Computed values

[r²SCAN on HSE06 geometries] alpha-Al2O3, magnesium-fluorine pair (Mg(Al)–F(O)), charge -1, spin 1/2, about C1 symmetry, nucleus: Al with 5 O at 1.83 to 2.00 Å, 2.69 Å from the atom with the most spin (remark: this charge is never the stable one): quadrupole coupling eQVzz/h of ²⁷Al = -3.69 MHz, net spin on the atom (in its Voronoi cell) = 0.094 electrons
[DD-PBE0 on HSE06 geometries] wurtzite AlN, scandium-carbon pair (Sc(Al)–C(N)), charge 0, spin 1/2, about C3v symmetry, nucleus: Al with 4 N at 1.90 to 1.91 Å, 2.84 Å from the atom with the most spin: quadrupole coupling eQVzz/h of ²⁷Al = 2.77 MHz, net spin on the atom (in its Voronoi cell) = 0.002 electrons